Simulation summary

trigonal TaNb2CN2 (space group P3m1) | PET-OMat-S (machine-learned potential) | second-order elastic constant C44: 167.9 GPa | polycrystalline Poisson's ratio ν (Hill average): 0.242
rhombohedral CuInSn2O6 (space group R3) | MACE-MPA-0 (machine-learned potential) | second-order elastic constant C44: 34.40 GPa | polycrystalline Poisson's ratio ν (Hill average): 0.321 | polycrystalline longitudinal elastic wave velocity vl: 5.120 km/s | polycrystalline transverse sound velocity: 2.627 km/s | θD from elastic constants: 374.6 K
trigonal NiCuAl3 (space group P3m1) | EAM (force field) | second-order elastic constant C44: 18.28 GPa
tetragonal ZnCd2F2Br4 (space group I4/mmm) | PET-MAD-S 1.6 (machine-learned potential) | second-order elastic constant C44: 3.32 GPa | highest zone-center phonon frequency of the computed cell: 507.0 1/cm | polycrystalline Poisson's ratio ν (Hill average): 0.362
rhombohedral Ga2Al2As3Sb (space group R3m) | DFT (PBEsol) | second-order elastic constant C44: 33.15 GPa
rhombohedral In2Al3As5 (space group R3m) | PET-MAD-S 1.6+D3(BJ) (machine-learned potential) | second-order elastic constant C44: 29.23 GPa | polycrystalline Poisson's ratio ν (Hill average): 0.282 | Vickers hardness (empirical model): 4.986 GPa
rhombohedral CuInSnGeO6 (space group R3) | MACE-MPA-0 (machine-learned potential) | second-order elastic constant C44: 29.93 GPa | highest zone-center phonon frequency of the computed cell: 581.2 1/cm | mixing energy relative to CuInSn2O6 and CuInGe2O6 in the R3 structure: 33.68 meV/atom | polycrystalline Poisson's ratio ν (Hill average): 0.334 | polycrystalline longitudinal elastic wave velocity vl: 5.364 km/s | polycrystalline transverse sound velocity: 2.678 km/s
rhombohedral VNiF (space group R3m) | PET-OMAD-S (machine-learned potential) | second-order elastic constant C44: 68.87 GPa | polycrystalline Poisson's ratio ν (Hill average): 0.326 | polycrystalline longitudinal elastic wave velocity vl: 6.414 km/s | polycrystalline transverse sound velocity: 3.260 km/s | θD from elastic constants: 490.8 K
B2NP (space group R3m) | DFT (PBEsol) | second-order elastic constant C44: 180.9 GPa | polycrystalline Poisson's ratio ν (Hill average): 0.169 | Vickers hardness (empirical model): 28.61 GPa | polycrystalline longitudinal elastic wave velocity vl: 12.24 km/s | polycrystalline transverse sound velocity: 7.725 km/s | θD from elastic constants: 1230 K
MgCd2PAs (space group P3m1) | PET-OMat-S (machine-learned potential) | second-order elastic constant C44: 17.85 GPa
trigonal InGaSe2 (space group P-3m1) | PET-OMat-S+D3(BJ) (machine-learned potential) | second-order elastic constant C44: 8.63 GPa
Ag2HgSiTe4 (space group I-42m) | DFT-LDA (remark: doubtful) | second-order elastic constant C44: 22.99 GPa | polycrystalline Poisson's ratio ν (Hill average): 0.371 | polycrystalline longitudinal elastic wave velocity vl: 3.348 km/s | polycrystalline transverse sound velocity: 1.516 km/s | θD from elastic constants: 164.1 K